First-principles data

GaAs / DFT (r2SCAN) / density ρ 5.28 g cm⁻³ / decomposition energy (negative if stable) -453 meV per atom [observed: density 5.34 g/cm³ (single crystal)]
TaNb6Al (No. 166) / DFT (r2SCAN) / density ρ 8.95 g cm⁻³ / cohesion energy 6.33 eV/atom / electronic DOS g(E_F) 1.069 per eV per atom
2H β-GaSe / vdW-DF-cx / density ρ 5.06 g cm⁻³ / decomposition energy (negative if stable) -67 meV per atom [observed: density 5.03 g/cm³ (hexagonal)]
W5Mo4Re3C12 (No. 38) / DFT (r2SCAN) / density ρ 13.53 g cm⁻³ / decomposition energy (negative if stable) 13 meV per atom / cohesion energy 7.48 eV/atom / electronic DOS g(E_F) 0.18 per eV per atom
RhMoO4 (No. 65) / r2SCAN+U / density ρ 6.70 g cm⁻³ / decomposition energy (negative if stable) -12 meV per atom / electronic DOS g(E_F) 0.13 per eV per atom
SrPbAlGeO6 (No. 216) / r2SCAN+rVV10 / density ρ 7.51 g cm⁻³ / cohesion energy 5.29 eV/atom / electronic DOS g(E_F) 0.404 per eV per atom
Cu2S (No. 193) / hybrid DFT (HSE06) / density ρ 5.19 g cm⁻³ / decomposition energy (negative if stable) -54 meV per atom [observed: Cu2S (chalcocite, monoclinic, P21/c): density 5.77 g/cm³ (calculated from the unit cell)]
Al4BiSb3 (No. 160) / DFT (r2SCAN) / density ρ 4.70 g cm⁻³ / decomposition energy (negative if stable) 4 meV per atom / cohesion energy 3.24 eV/atom
Mg6B14O25NI (No. 196), non-spin-polarized / r2SCAN+U / density ρ 3.14 g cm⁻³
K2SnSb2 (Ibam) / r2SCAN+rVV10 / density ρ 3.71 g cm⁻³ / cohesion energy 2.62 eV/atom
Cs6Al4O8(O2) (No. 44) / DFT (r2SCAN) / density ρ 4.19 g cm⁻³ / decomposition energy (negative if stable) 75 meV per atom / cohesion energy 4.72 eV/atom
LiCaPO4 (No. 173) / DFT (r2SCAN) / density ρ 2.91 g cm⁻³ / decomposition energy (negative if stable) 4 meV per atom / cohesion energy 5.55 eV/atom
SrBi6S4 (No. 166) / DFT (r2SCAN) / density ρ 7.24 g cm⁻³ / decomposition energy (negative if stable) 55 meV per atom / cohesion energy 3.08 eV/atom / electronic DOS g(E_F) 0.12 per eV per atom
Tl6Ti2O6S (No. 12) / r2SCAN+rVV10 / density ρ 7.34 g cm⁻³ / decomposition energy (negative if stable) 23 meV per atom / cohesion energy 4.68 eV/atom
MnCoSi4 (Cmce) / DFT (r2SCAN) / density ρ 5.04 g cm⁻³ / decomposition energy (negative if stable) 19 meV per atom / cohesion energy 4.74 eV/atom
HgGa2Te4 (No. 19) / r2SCAN+rVV10 / density ρ 6.32 g cm⁻³ / decomposition energy (negative if stable) 15 meV per atom / cohesion energy 2.74 eV/atom [observed: HgGa2Te4 (tetragonal defect chalcopyrite type, I-4): density 6.481 g/cm³ (X-ray density)]
Li2CuSi2 (I41/amd) / DFT (PBEsol) / density ρ 3.28 g cm⁻³ / decomposition energy (negative if stable) -4 meV per atom / electronic DOS g(E_F) 0.22 per eV per atom
Mo2O (C2/m) / DFT (r2SCAN) / density ρ 9.47 g cm⁻³ / cohesion energy 5.24 eV/atom / electronic DOS g(E_F) 0.588 per eV per atom
La9Cu4Pd5O18 (No. 123) / DFT (r2SCAN) / density ρ 7.68 g cm⁻³ / decomposition energy (negative if stable) 317 meV per atom / cohesion energy 5.61 eV/atom / electronic DOS g(E_F) 0.24 per eV per atom
Na5Ba4SrMg5Ga5Se20 (P1) / DFT (r2SCAN) / density ρ 4.21 g cm⁻³ / decomposition energy (negative if stable) 42 meV per atom / cohesion energy 3.67 eV/atom
Mg2Ti3C2O3 (R-3m) / DFT (r2SCAN) / density ρ 4.47 g cm⁻³ / decomposition energy (negative if stable) 14 meV per atom / cohesion energy 6.29 eV/atom / electronic DOS g(E_F) 0.20 per eV per atom
Lu3BiMo2O12 (No. 13) / r2SCAN+U / density ρ 8.40 g cm⁻³ / decomposition energy (negative if stable) 37 meV per atom
Sn(NH3)BrCl (No. 8) / rev-vdW-DF2 / density ρ 3.30 g cm⁻³ / decomposition energy (negative if stable) -2 meV per atom
HgCd2Ga2As2Se2S (No. 44) / DFT (r2SCAN) / density ρ 5.87 g cm⁻³ / cohesion energy 2.72 eV/atom
Sc2TaC3 (No. 71) / DFT (r2SCAN) / density ρ 7.11 g cm⁻³ / decomposition energy (negative if stable) 74 meV per atom / cohesion energy 7.15 eV/atom / electronic DOS g(E_F) 0.36 per eV per atom
Rb6BaBi7O21 (No. 148) / DFT (r2SCAN) / density ρ 7.60 g cm⁻³ / decomposition energy (negative if stable) 38 meV per atom / cohesion energy 3.68 eV/atom / electronic DOS g(E_F) 0.11 per eV per atom
Ni2InGa (No. 194) / DFT (r2SCAN) / density ρ 8.81 g cm⁻³ / decomposition energy (negative if stable) 21 meV per atom / cohesion energy 3.91 eV/atom / electronic DOS g(E_F) 0.43 per eV per atom
Al2Re2O9 (No. 36) / DFT (r2SCAN) / density ρ 5.55 g cm⁻³ / cohesion energy 5.96 eV/atom / electronic DOS g(E_F) 0.127 per eV per atom
LiTlFe4O8 (No. 216) / r2SCAN+U / density ρ 5.83 g cm⁻³ / decomposition energy (negative if stable) 56 meV per atom
Mn2Ni8Ga3Al2Si (No. 166) / DFT (r2SCAN) / density ρ 7.70 g cm⁻³ / cohesion energy 4.47 eV/atom / electronic DOS g(E_F) 0.465 per eV per atom
ZnBeS2 (No. 33) / DFT (r2SCAN) / density ρ 3.42 g cm⁻³ / decomposition energy (negative if stable) 14 meV per atom / cohesion energy 3.88 eV/atom
RhSn (No. 189) / DFT (r2SCAN) / density ρ 9.45 g cm⁻³ / decomposition energy (negative if stable) -56 meV per atom / cohesion energy 4.84 eV/atom / electronic DOS g(E_F) 0.22 per eV per atom